Simulation summary

PdPtK4C4 (P-3m1, #164)
functional: DFT-PBEsol
formation enthalpy: 0.01 eV atom⁻¹

CoCuMg14O16 (P4/mmm, #123)
functional: DFT-PBEsol
remark: doubtful: a reported test of magnetic order or of stability may not show what is said of it
net magnetization: 0.09 μB/atom

MoWN2 (P3m1, #156), [0001] axis strained uniaxially by +1.5%
functional: DFT-PBEsol
average Poisson strain: -0.603 %

HfO2, isolated sheet
functional: DFT-PBE
lowest zone-centre optic mode frequency (negative when imaginary): 272.5 1/cm

WP2 (I4/mmm)
functional: r2SCAN+D3(BJ)
ρ: 10.13 g/cc
mean NN distance: 2.585 Å
length of lattice vector a: 3.217 Å
length of lattice vector c: 7.788 Å
average P-site bond length (4 nearest neighbors): 2.602 Å
experiment: WP2 (α, C2/m): density 9.3 g/cm³

MoW3Se8 (Pmm2, #25), biaxially strained by -1.5% in the (010) plane
functional: HSEsol
calculated smallest direct gap: 1.511 eV

Cu3LiO2 (Pn-3m, #224)
functional: DFT (LDA)
remark: doubtful: it includes the strain energy of another functional's geometry
formation enthalpy: -0.58 eV atom⁻¹

Co6AsP (C2, #5), biaxially strained by -1.5% in the (010) plane
functional: DFT-PBEsol
average volume per atom: 10.7 Å^3/atom